[r²SCAN] Ti2Zr2C3(31-1) surface (C2/m, monoclinic): work function = 3.56 eV
[r²SCAN] LaPdPtGa2 (P4/nmm), (201) surface: work function = 3.61 eV
[r²SCAN] V5TaC3(010) surface (C2/m, monoclinic): work function = 3.46 eV
[r²SCAN] ε-W2C(10-10) surface: work function = 4.23 eV; vs expt.: W2C (phase not stated): work function = 4.58 eV (thermionic emission)
[r²SCAN] Cu2Sb-type AlMnGe(001) surface: work function = 4.65 eV
[r²SCAN] Ga3Mn2(01-11) surface (P-3m1, trigonal): work function = 4.13 eV
[r²SCAN] A15 Nb3Ge(100) surface: work function = 3.75 eV
[r²SCAN] InPt(51-1) surface (C2/m, monoclinic): work function = 4.58 eV
[r²SCAN] OsCe3Si(113) surface (Fmmm, orthorhombic): work function = 2.83 eV
[r²SCAN] Co2N(121) surface (Pnnm, orthorhombic): work function = 4.52 eV
[r²SCAN] Ni2GdB2(31-1) surface (C2/c, monoclinic): work function = 3.91 eV
[r²SCAN] Ni2Fe5(10-14) surface (R-3m, rhombohedral): work function = 4.16 eV
[r²SCAN] CoFe5(041) surface (Cmmm, orthorhombic): work function = 4.06 eV
[r²SCAN] SrAg3Sb2 (C2/m), (111) surface: work function = 4.28 eV
[r²SCAN] BeNb4C2(130) surface (Cmcm, orthorhombic): work function = 4.27 eV
[r²SCAN] HfCoSi (Pnma), (210) surface: work function = 4.37 eV
[r²SCAN] Sn6Fe6Lu(11-20) surface (P6/mmm, hexagonal): work function = 4.04 eV
[r²SCAN] Ni2Sc(311) surface (Fd-3m, cubic), no spin: work function = 3.91 eV
[r²SCAN] CoSc5(001) surface (C2/m, monoclinic): work function = 3.26 eV
[r²SCAN] L10 MnIr (P4/mmm), (110) surface: work function = 4.77 eV
[r²SCAN] Al5Co2Ta(116) surface (I4/mmm, tetragonal), no spin: work function = 4.40 eV
[r²SCAN] FeTaGe(013) surface (Pnma, orthorhombic): work function = 4.40 eV
[r²SCAN] GaAu3Mg2(10-14) surface (P-3m1, trigonal): work function = 4.23 eV
[r²SCAN] omega-Zr(11-20) surface (P6/mmm, hexagonal): work function = 4.19 eV; vs expt.: Zr (hcp, P63/mmc): work function = 4.1 eV (298.15 K)